DFT results

* ZrTiV2N4 in P2/m, -2.4% biaxial strain in the (001) plane: DFT (r2SCAN) (remark: doubtful) volume 9.5 Å³/atom